DFT results

r2SCAN gives AgGaPH (space group P3m1, #156) an electron effective mass of 0.31 m_e.
HSE06 predicts that PoO2 (space group Fm-3m) (+3% biaxial strain in the (001) plane) has a theoretical band gap Eg of 2.22 eV.
RPA@r²SCAN gives LiHfRhPb (space group F-43m) a ΔHf of -0.52 eV per atom.
PBEsol gives Mg2Cd2Se3S (space group Imm2, #44) a polycrystalline shear modulus in the Voigt-Reuss-Hill approximation of 38.55 GPa, a Young's modulus E in the Hill approximation of 97.94 GPa, a highest Γ-point phonon frequency of the simulation cell of 240.7 1/cm, a mixing energy relative to MgCdS2 and MgCdSe2 in the I41/amd structure of 8.848 meV atom⁻¹, an isotropic Poisson ratio (VRH) of 0.270 and an isotropic aggregate VP of 4.746 km s⁻¹.
HSE06 gives ZrIr2Pd (space group P4/mmm) a C13 of 193.9 GPa, a C33 of 399.3 GPa, a C44 of 180.9 GPa, an isotropic Poisson ratio (VRH) of 0.262, an isotropic aggregate VP of 5.407 km s⁻¹ and a polycrystalline transverse sound velocity of 3.072 km s⁻¹.
r2SCAN predicts that Ag2HgGeS3Te (space group Cm) (+1.5% biaxial strain in the (001) plane) has a lowest q = 0 optical phonon frequency ν_opt (minus sign if imaginary) of 16.37 1/cm.
rVV10 gives NiNbTe (space group P3m1, #156) (at the lattice parameters of NiSbTe) a lowest q = 0 optical phonon frequency ν_opt (minus sign if imaginary) of 109.3 1/cm.
revTPSS gives TiZrNi2 (space group Amm2, #38) a density of states within about 0.2 eV of the Fermi energy of 0.722 states/eV per atom and an average vF of 2.508 10⁵ m/s.